First-principles data

r²SCAN gives BaIn2Ga4 in Immm an EFG Vzz (Ba) of 0.65 ×10²¹ V/m², an electric field gradient asymmetry η at the barium nucleus of 0.56, a magnitude of the Ba quadrupole coupling constant of 3.68 MHz, a highest zero-field quadrupole resonance frequency of the Ba nuclei of 1.93 MHz, an EFG Vzz (In) of -15.9 ×10²¹ V/m² and an electric field gradient asymmetry η at the indium nucleus of 0.31. r2SCAN+U predicts that Sr2FeHfO6 in P4/mmm has a width of the photon-energy range with hyperbolic dispersion of 0.00 eV and a mean ε2 over 800–2500 nm (interband only, no Drude term) of 2.0. r²SCAN predicts that NbMnRhGa in F-43m has a volume-normalized absorption cross section of a small nanosphere in water (400–700 nm) of 10 μm²/μm³ and a volume-normalized absorption cross section of a small nanosphere in water (700–1350 nm) of 4.2 μm²/μm³. r²SCAN predicts that Pu5Ga3 in I4/mcm has a magnetisation μ0M of 1.71 T and a spin polarisation at the Fermi level of 52 %.